We ran r2SCAN+rVV10 on Lu2Y2C3 in Cmmm and found that its modulus of rigidity is 69 GPa and its Young's modulus is 170 GPa.
When monoclinic Ta2VSe2S4 in Cm is calculated with r2SCAN+rVV10, the modulus of rigidity is 28 GPa and the Young's modulus is 71 GPa.
When rhombohedral Rb2BaCr2O8 in R-3m is calculated with r2SCAN+rVV10, the modulus of rigidity is 20 GPa and the Young's modulus is 53 GPa.
We ran r2SCAN+rVV10 on monoclinic CsKC4Bi3Se in Pm and found that its modulus of rigidity is 21 GPa and its Young's modulus is 53 GPa.